We ran PBEsol on a neutral nickel vacancy defect (Vac_Ni) (site 2 of 2) in ScNi2AsO6 [R3] (40-atom cell, from the pure elements) and found that its E_f is 0.62 eV.
When a neutral yttrium-on-magnesium antisite defect (Y_Mg) in MgYSc2Cu4 [R-3m] (32-atom cell, from the pure elements) is calculated with r2SCAN, the E_f is 0.25 eV.
When a neutral Ni-on-Rh antisite in Rh4Ni [I4/m] (30-atom cell, Rh-rich) is calculated with PBEsol, the E_f is 0.04 eV.
When the neutral oxygen interstitial (O_i) in Ti2SbS [R3m] (52-atom cell, from the pure elements) is calculated with HSE06 (remark: doubtful: it includes the strain energy of another functional's geometry), the E_f is -1.56 eV.
We ran PBEsol on a neutral palladium vacancy defect (Va_Pd) in V3PdCu [I4mm] (25-atom cell, from the pure elements) and found that its E_f is 2.06 eV.
We ran PBEsol on a neutral palladium-on-gallium antisite defect (Pd_Ga) (site 3 of 3) in Ca2Pd3AuGa4 [P-4m2] (30-atom cell, from the pure elements) and found that its E_f is 0.75 eV.
We ran PET-OMat-S (machine-learned potential) on a neutral silicon-on-aluminum antisite defect (Si_Al) (8-fold site) in Fe5Al4Si [P4/mmm] (40-atom cell, from the pure elements) and found that its E_f is -0.64 eV.
When a neutral nitrogen vacancy defect (Vac_N) (site 3 of 5) in Hf3Zr2N5 [Cm] (30-atom cell, from the pure elements) is calculated with PBEsol, the E_f is 3.70 eV.
We ran r2SCAN+SOC on a neutral iridium vacancy defect (Vac_Ir) in Ir2RhGa6 [P-3m1] (36-atom cell, from the pure elements) and found that its E_f is 1.39 eV.
When a neutral cadmium vacancy defect (Vac_Cd) (next to 6 Te) in Pb6Cd2SeTe7 [Pm] (32-atom cell, from the pure elements) is calculated with r2SCAN (remark: doubtful), the E_f is 1.77 eV.
When a neutral chlorine vacancy defect (Vac_Cl) in Sn2F3Cl [P2_13] (24-atom cell, from the pure elements) is calculated with rMS-RPBEl (remark: doubtful: it includes the strain energy of another functional's geometry), the E_f is 3.08 eV.
When a neutral nickel-on-zinc antisite defect (Ni_Zn) in LaNi4Zn2 [I4/mmm] (28-atom cell, from the pure elements) is calculated with PBEsol, the E_f is 0.38 eV.
When a neutral tantalum-on-molybdenum antisite defect (Ta_Mo) in TaMoCN [P-3m1] (32-atom cell, from the pure elements) is calculated with WC (remark: doubtful: it includes the strain energy of another functional's geometry), the E_f is -0.82 eV.
We ran vdW-DF-C09 on the neutral carbon interstitial (C_i) in ZrNiSi [Imm2] (24-atom cell, from the pure elements) (remark: doubtful: it includes the strain energy of another functional's geometry) and found that its E_f is 0.51 eV.
We ran PBEsol on a neutral carbon vacancy defect (Vac_C) (site 5 of 7) in Si5C7 [Pm] (24-atom cell, Si-rich) and found that its E_f is 1.73 eV.
When a neutral tellurium-on-lead antisite defect (Te_Pb) in Pb2CdSeTe2 [P-3m1] (24-atom cell, from the pure elements) is calculated with r2SCAN, the E_f is 1.62 eV.